Computed values

HSE06 run on an O vacancy with added 2 H near the interface of SiO2 on the polar faces of 4H-SiC, 0.9 Å into the amorphous SiO2 from interface 1, the Si face, (0001), of 4H-SiC against SiO2 (remark: one site in one model; not checked against measurements) finished: binding energy (positive if bound) relative to 2 free H atoms (charge +1 before and after) = 4.62 eV, binding energy (positive if bound) relative to 2 free H atoms (charge 0 before and after) = 4.63 eV, binding energy (positive if bound) relative to 2 free H atoms (Fermi level at mid-gap of 4H-SiC) = 4.63 eV, binding energy (positive if bound) relative to 2 free H atoms (Fermi level at the CBM of 4H-SiC) = 4.63 eV
PBEsol on r2SCAN+rVV10 geometries run on a free-standing (010) film of 2 cation layers cut from monoclinic (P21/c) ZrO2, bare (remark: not checked against measurements; it may have no barrier to the lower form; only metastable) finished: surface energy (mean of both faces) = 1.98 J/m², energy relative to the bulk monoclinic (P21/c) phase = 1658.5 meV per cation, magnitude of the difference between its faces' vacuum levels = 0.07 eV
CCSD(T)//ωB97X-D3(BJ) run on the gas-phase dissociative electron attachment e⁻ + Te(SiMe3)Cl → TeCl⁻ + SiMe3 (remark: not checked against measurements) finished: thermochemical threshold energy at 0 K = 0.52 eV
B3LYP-D4/C-PCM run on fifth transition state in the aqueous cleavage of the Si-N bond of Si(NHSiH3)3-NH2 (a cluster model of silicon nitride) by HF with H3PO4, 3 further explicit waters, etchant at 1 mol/L, its parts already together, associative path; at this point: H transfer finished: Si-N distance (bond to the leaving group) = 1.986 Å, magnitude of the imaginary frequency = 707 cm-1
one-shot HSE06 on r2SCAN+rVV10 orbitals and geometries run on free-standing TiO₂(100) thin film (rutile, P42/mnm, 8 cation layers), no adsorbates (remark: not checked against measurements; one-shot gaps come out too wide in this compound; the k-mesh can miss a band edge) finished: electron affinity (from the bulk band edge, mean of both faces) = 4.58 eV
DD-RSH-CAM run on cubic BAs (F-43m), Si on B's site finished: distance from the Si atom to its nearest neighbour, As (charge +1) = 2.26 Å, displacement of the Si atom from the lattice site (charge +1) = 0.02 Å
rev-vdW-DF2 run on CHOH* dissociation into CH* and OH* on the N/Ti-terminated TiN(100) surface finished: C-O distance in the transition state (breaking bond) = 1.99 Å, magnitude of the transition state's imaginary frequency (rigid slab) = 294 cm-1, net Bader charge on the adsorbate in the transition state = -0.31 e, zero-point correction to the forward barrier = -0.07 eV
ωB97M-V//ωB97X-D3(BJ) run on gaseous Si(OH)(OtBu), name: (tert-butoxo)(hydroxo)silicon finished: Si 3s share of the orbital emptied by vertical ionization = 42 %, Si 3p share of the orbital emptied by vertical ionization = 28 %, O 2p share of the orbital emptied by vertical ionization = 20 %, root-mean-square radius of the orbital emptied by vertical ionization = 1.7 Å
r2SCAN+rVV10//rev-vdW-DF2 run on SiH₂Cl₂ adsorbed on the Cl-precovered Si-terminated C54-TiSi₂(111) surface (10.3 Cl/nm²), 1.36 nm² surface supercell (remark: the same calculation in rev-vdW-DF2 missed its lab check on clean surfaces; the surface itself rearranges; the layer rearranges into a lower form than its reference; an adsorbed state may be short-lived; the layer has a lower arrangement that the search missed; may include a further rebuilding of the surface) finished: adsorption energy (negative if bound) = -0.29 eV
ωB97M-V/SMD//B3LYP-D4 run on H₂O + Sn(OH)₂(CH₃)(OSn(OH)₃) → Sn(OH)₃(CH₃) + Sn(OH)₄ (in water), non-ionized species at 1 mol·L⁻¹ in pure water, solvent not modeled explicitly (remark: checked against only a few measurements) finished: Gibbs energy of reaction at 25 °C = -7.1 kJ/mol, electronic energy of reaction = 26.0 kJ/mol
optB88-vdW//rev-vdW-DF2 run on CH₂CHCCH adsorbate on the Al/Ir-terminated IrAl(110) facet (remark: the same calculation in rev-vdW-DF2 missed its lab check on binding energies) finished: harmonic free energy of adsorption at 10 Pa (200 °C) = -1.18 eV, harmonic free energy of adsorption at 10 Pa (300 °C) = -0.87 eV, harmonic free energy of adsorption at 10 Pa (400 °C) = -0.57 eV
LDA on r2SCAN geometries run on AlTi (No. 123), slip by 1/2[1-10] on (111), biaxially compressed by 2% in the plane (remark: not checked against measurements) finished: unstable stacking fault energy (also relaxed sideways) = 574 mJ/m²
rev-vdW-DF2//r2SCAN+rVV10 run on AlAs(110) surface without adsorbates, reaction AsH2C(CH3)3(g) → AsHC(CH3)3* + H* (dissociative adsorption; AsHC(CH3)3 goes to the Al atom and H to the As atom) at two bonded surface atoms (bare Al and bare As), surface cell area 1.36 nm² (remark: not checked against measurements) finished: adsorption energy before reaction (negative if bound) = -1.00 eV, reaction energy (from the separated reactants to the product) = -0.72 eV
ωB97M-V//r2SCAN+rVV10 run on otherwise H-covered Si(001)-2×1, with its top layer of Ge, reaction Cl* + H* → HCl(g) (recombinative desorption) with one atom from each of two neighbouring top atoms that aren't dimerised (GeH-Cl and GeH-H), 2.36 nm² cell (remark: not checked against measurements) finished: reaction energy (to the separated products) = 0.50 eV
a collision-limit estimate on CCSD(T)//PBE0-D3(BJ) run on gas-phase reaction Ru(CO)4(py) → Ru(CO)4 + pyridine, py: pyridine (remark: not checked against measurements) finished: log10 of an upper bound on the high-pressure rate constant in s⁻¹ (200 °C) = 6.5, log10 of an upper bound on the high-pressure rate constant in s⁻¹ (300 °C) = 8.6, log10 of an upper bound on the high-pressure rate constant in s⁻¹ (400 °C) = 10.0
optB88-vdW on rev-vdW-DF2 geometries run on clean Cu(111), ordered monolayer of the carboxylic acid C9H18O2 (R-COOH → RCOO* + ½ H2, R = octyl), 4.55 × 10¹⁴ molecules/cm², 1 per cell (remark: not checked against measurements) finished: reaction energy per molecule (from the uncoated surface and the gas, negative if favourable) = -1.60 eV
LAK on r2SCAN geometries run on amorphous mixed oxide of indium, gallium and zinc in the atomic proportions 3:1:1, O atom (bonded to 2 In, 1 Ga and 1 Zn; to 2 In and 1 Ga without the defect; 2.77 Å from the defect) at interstitial H (charge +1; as a hydroxyl; nearest metals Zn at 2.5 Å, In at 2.7 Å, Zn at 2.7 Å, In at 2.8 Å and Zn at 2.8 Å) (remark: such values missed their lab check; a learned potential made the glass) finished: quadrupole coupling C_Q of ¹⁷O = 2.70 MHz
r2SCAN with semicore states run on amorphous In-Zn mixed oxide with a molar In-to-Zn ratio of 1:1, O atom (bonded to 1 In and 3 Zn at 1.92 to 2.09 Å), pristine structure from quench run 3 (remark: such values missed their lab check; a learned potential made the glass) finished: quadrupole coupling C_Q of ¹⁷O = -2.01 MHz
ωB97X-D3(BJ) run on addition channel of the gas-phase OsO₄ + H₂O reaction leading to OsO₃(OH)₂ finished: Hirshfeld charge on the Os in the first reactant = 0.97 e, H-O distance (reacting bond in the second reactant) = 0.96 Å, H-O Mayer bond order (reacting bond in the second reactant) = 1.00
PBEsol + Boltzmann transport with a constant relaxation time run on Al₇Au₃Lu (No. 167), at the r2SCAN equilibrium geometry (remark: the same calculation in r2SCAN missed its lab check on Hall coefficients for a constant mean free path; so anisotropic that a polycrystal's value can lie far from the mean) finished: ordinary weak-field Hall coefficient at 295 K (negative if electron-like) (field along a) = 8.48 ×10⁻¹⁰ m³/C, ordinary weak-field Hall coefficient at 295 K (negative if electron-like) (field along c) = 1.47 ×10⁻¹⁰ m³/C, ordinary weak-field Hall coefficient at 295 K (negative if electron-like) (averaged over directions) = 6.14 ×10⁻¹⁰ m³/C
r²SCAN run on amorphous mixed oxide of indium, gallium and zinc in the atomic proportions 2:1:1, In atom (bonded to 5 O; 3.53 Å from the defect) at an O vacancy (charge +2; the missing O was bonded to 2 In and 1 Zn; nearest metals In at 2.2 Å, Zn at 2.4 Å, In at 2.4 Å, In at 3.1 Å and Zn at 3.2 Å) (remark: not checked against measurements; a learned potential made the glass; without the cell's charged background, about 0.2 eV higher per unit of positive charge; with the core hole its sign may differ) finished: initial-state In 1s binding-energy shift (relative to its element's mean in the defect-free film) = 0.05 eV, initial-state In 1s binding-energy shift (relative to the same atom without the defect) = -0.22 eV
PBEsol + a Boltzmann size-effect model run on In₃Ni₂ (No. 164), grain-boundary-free, perfectly rough surfaces (p = 0), orientationally averaged (remark: not checked against measurements; its bulk resistivity comes from a calculation that missed its lab check) finished: thin-film resistivity at 295 K (5 nm thick) = 20.8 μΩ cm, thin-film resistivity at 295 K (10 nm thick) = 14.5 μΩ cm, thin-film resistivity at 295 K (20 nm thick) = 11.0 μΩ cm, thin-film resistivity at 295 K (50 nm thick) = 8.76 μΩ cm
r²SCAN run on B4 GaN with 4.17% cation deficiency and 4.17% nitrogen deficiency in the form of charge-compensating vacancies, unstressed, Ga₄₆N₄₆ simulation cell, collective (uniform) polarization switching through a layered hexagonal intermediate structure (remark: not checked against measurements) finished: switching barrier = 376.1 meV per formula unit, energy of the reversed state relative to the start, with the dopants left in place = 0.0 meV per formula unit
r2SCAN-D4//ωB97X-D3(BJ) run on the gas-phase dissociative electron attachment e⁻ + CuH → Cu⁻ + H (remark: not checked against measurements) finished: thermochemical threshold energy at 0 K = 1.55 eV
HSE06 on r2SCAN+rVV10 geometries run on Y-doped rocksalt AlN with 41.7% of the cation sites substituted, relaxed lattice parameters and positions (zero stress), one Al₂₈Y₂₀N₄₈ SQS, no configurational averaging (remark: the same calculation in r2SCAN+rVV10 missed its lab check) finished: energy relative to the wurtzite phase = 231.7 meV per formula unit
r2SCAN + T-matrix and Boltzmann transport run on MgO, vanadium-on-Mg substitution, charge q = 0, 2S = 3, n_def = 1×10²⁰ cm⁻³ (remark: this method missed its lab check; leaves out scattering by the defect's spin or reorientation) finished: mean phonon-defect scattering rate from the mass change alone (2 THz) = 0.12 ns⁻¹, mean phonon-defect scattering rate from the mass change alone (3 THz) = 0.80 ns⁻¹, mean phonon-defect scattering rate from the mass change alone (4 THz) = 3.8 ns⁻¹, mean phonon-defect scattering rate from the mass change alone (6 THz) = 77 ns⁻¹, mean phonon-defect scattering rate from the mass change alone (8 THz) = 47 ns⁻¹, mean phonon-defect scattering rate from the mass change alone (12 THz) = 16 ns⁻¹
r2SCAN+rVV10 run on pseudomorphic Ni film on Pd(111), 2 ML thick (remark: the slab's magnetism may be an artefact) finished: work function = 4.26 eV, shortest distance from the first layer to substrate Pd = 2.57 Å, Bader charge per atom of the first layer = 0.24 e, magnitude of the top layer's Hirshfeld spin moment per atom = 0.86 μB, top layer's d-band centre relative to the Fermi level = -1.55 eV
PBE0-D3(BJ) run on gas-phase reaction SiH3(CH2SiMe3) → SiH3 + CH2SiMe3 finished: Si-C distance to the leaving ligand in the reactant = 1.866 Å, total Wiberg-Mayer bond order to the leaving ligand = 0.94, relaxed force constant of the bond that breaks = 284 N/m, Bader charge on the leaving ligand in the reactant = -0.68 e, electronic dissociation energy to unrelaxed fragments = 415 kJ/mol
PBEsol run on OH-terminated α-cristobalite SiO₂(101) with 4.9 single Si-OH groups per nm², band of the bend of OH bonded to Si (the lower in wavenumber of 2 such; one mode per cell) at the reacting site before the step O-Hf(C5H5)(NMe2)2* → O-HfH(C5H5)(NMe2)* + MeN=CH2 (earlier: HfCp(NMe2)3 binds at O-H and loses NMe2 as HNMe2), 1.6 nm² supercell (remark: not checked against measurements) finished: infrared intensity (per cell, field normal to the surface) = 44 km/mol
PBEsol run on beta-N₄Si₃, Be interstitial, at the energy minimum of the migration path (remark: a rival form or path lies close; not checked against measurements) finished: lowest principal value of the elastic dipole (positive if it expands the crystal) (charge +2, Fermi level at the valence band top) = 2.8 eV, middle principal value of the elastic dipole (positive if it expands the crystal) (charge +2, Fermi level at the valence band top) = 9.1 eV, highest principal value of the elastic dipole (positive if it expands the crystal) (charge +2, Fermi level at the valence band top) = 9.7 eV
LDA run on TiO₂ (anatase) with mixed substitutional and interstitial Ga doping (3 in place of Ti and 1 interstitial per 12 f.u.), minimum-energy configuration among those examined, no residual stress, sp. gr. P1, anatase parent-cell axes (a ≤ b), monodomain at constant strain and 0 K (remark: the same calculation in r2SCAN+rVV10 missed its lab check) finished: permittivity between fields of ±1 MV/cm (along a) = 40.7, polarization induced by 1 MV/cm (along a, in the stiffer sense) = 3.49 μC/cm², energy density stored at 1 MV/cm (along a, in the stiffer sense) = 1.72 J/cm³, polarization induced by 1 MV/cm (along a, in the softer sense) = 3.55 μC/cm², energy density stored at 1 MV/cm (along a, in the softer sense) = 1.75 J/cm³
HSE06 on r2SCAN geometries run on amorphous mixed oxide of indium, gallium and zinc in the atomic proportions 1:1:4, O atom (bonded to 1 Ga and 3 Zn; 2.95 Å from the defect) at an O vacancy (charge 0; the missing O was bonded to 1 In and 3 Zn; nearest metals Zn at 1.5 Å, Zn at 1.7 Å, In at 1.9 Å, Zn at 2.5 Å and Zn at 3.6 Å) (remark: such values missed their lab check; a learned potential made the glass) finished: quadrupole coupling C_Q of ¹⁷O = -3.11 MHz